DFT results

Sc2Co4GaGe3 [P-4m2] by r2SCAN meta-GGA -> elastic constant (C11) 169 GPa, elastic constant (C12) 129 GPa, elastic constant (C13) 123 GPa, elastic constant (C33) 157 GPa, elastic constant (C44) 48.0 GPa, elastic constant (C66) 66.4 GPa
SrTaAsO6 [P312] by r2SCAN meta-GGA -> r2SCAN gap without the coupling 3.25 eV
tetragonal Rb3Ge2I7 [I4/mmm] by r²SCAN+rVV10 -> electrons per atom (filled shells, Rb 4p) 6.0, band centre from the valence band top (filled shells, Rb 4p) -11.32 eV, electrons per atom (filled shells, Ge 4s) 1.9, band centre from the valence band top (filled shells, Ge 4s) -7.25 eV, electrons per atom (filled shells, Ge 4p) 2.0, electrons per atom (filled shells, I 5p) 5.4
Hf2Nb3P2 [C2/m] by r2SCAN meta-GGA -> field gradient Vzz (Hf) -14.0 ×10²¹ V/m², field gradient's asymmetry (Hf) 0.42, quadrupole coupling size (Hf) 1141 MHz, highest NQR line (Hf) 240 MHz, field gradient Vzz (P) 2.30 ×10²¹ V/m², field gradient's asymmetry (P) 0.58
orthorhombic Sr2FeCuSn4 [Amm2] by r2SCAN meta-GGA -> electrons per atom (filled shells, Fe 3d) 6.7, band centre from the Fermi level (filled shells, Fe 3d) -2.62 eV, electrons per atom (filled shells, Cu 3d) 9.8, band centre from the Fermi level (filled shells, Cu 3d) -3.21 eV, electrons per atom (filled shells, Sn 5s) 1.5, band centre from the Fermi level (filled shells, Sn 5s) -7.45 eV
hexagonal HfCo6Si4 [P-6m2] by r2SCAN meta-GGA -> log moment slope with log volume 6.02, hydrostatic bulk modulus 215 GPa
orthorhombic Sr4CoNbO8 [Cmmm] by r²SCAN+U -> volume 13.4 Å³/atom
tetragonal Pd9Sb2Te [P4/mmm] by r2SCAN meta-GGA -> states at the Fermi level per eV per atom of its element (Pd 4d) 0.55, states at the Fermi level per eV per atom of its element (Sb 5s) 0.064, states at the Fermi level per eV per atom of its element (Sb 5p) 0.60, states at the Fermi level per eV per atom of its element (Te 5s) 0.049, states at the Fermi level per eV per atom of its element (Te 5p) 1.28